DFT results

C7H11MnN2O4P (P2_1) by r2SCAN+rVV10 -> B/G 1.97, longitudinal sound velocity 4.52 km/s, transverse sound velocity 2.49 km/s, v_m 2.77 km/s, T_D 394 K, glass limit of κ_lat 1.2 W/(m K)
SnLaOTe2 (P4/nmm) by r2SCAN+rVV10 -> unscreened Drude ħω_p 3.67 eV, minimum principal-axis bare plasma energy ħω_p,min 0.17 eV, lowest-energy plasmon 14.36 eV, percentage of solar radiation absorbed by an opaque slab 62 %, visible light transmittance of a 10 nm film 42 %, width of the photon-energy range with hyperbolic dispersion 0.65 eV
AuCuNi (Cmcm) by r2SCAN meta-GGA -> imaginary dielectric function ε_2 (interband only) at 0.5 eV 61, imaginary dielectric function ε_2 (interband only) at 0.75 eV 40, imaginary dielectric function ε_2 (interband only) at 1 eV 31, imaginary dielectric function ε_2 (interband only) at 1.25 eV 27, imaginary dielectric function ε_2 (interband only) at 1.5 eV 24, imaginary dielectric function ε_2 (interband only) at 2 eV 18
PdRuV (Cmc2_1) by r2SCAN meta-GGA -> distance between the nearest vanadium and ruthenium atoms 2.47 Å, distance between the nearest vanadium and palladium atoms 2.64 Å